Calculations on RhAuAl2 (P4/mmm, No. 123) with r²SCAN yield a rhodium 4d occupation number per atom of 8.6, a centroid of the occupied Rh 4d PDOS (EF = 0) of -3.38 eV, a gold 5d occupation number per atom of 9.6, a centroid of the occupied Au 5d PDOS (EF = 0) of -5.94 eV, an aluminum 3p occupation number per atom of 2.2 and a centroid of the occupied Al 3p PDOS (EF = 0) of -4.90 eV.

With r2SCAN+rVV10, we obtain for Ba2IrGaN (P4/mmm, No. 123) a color coordinate L* of 74, a CIELAB red-green coordinate a* of 6, a b* of 4 and a C* of 7.

Calculations on CrSe2 (P63/mmc) with r2SCAN+rVV10 yield a slope of Eg versus pressure of -93.6 meV/GPa, a calculated band gap volume deformation potential of 2.93 eV, a calculated derivative of the smallest direct gap with respect to ln V of -0.28 eV, a d ln M/d ln V of 0.55 and a bulk modulus of 31.3 GPa.

Calculations on Sc4Ru3Al (P4/mmm, No. 123) with r²SCAN yield a scandium 3d occupation number per atom of 1.8, a centroid of the occupied Sc 3d PDOS (EF = 0) of -1.95 eV, a ruthenium 4d occupation number per atom of 7.5, a centroid of the occupied Ru 4d PDOS (EF = 0) of -1.92 eV, an aluminum 3p occupation number per atom of 2.5 and a centroid of the occupied Al 3p PDOS (EF = 0) of -2.40 eV.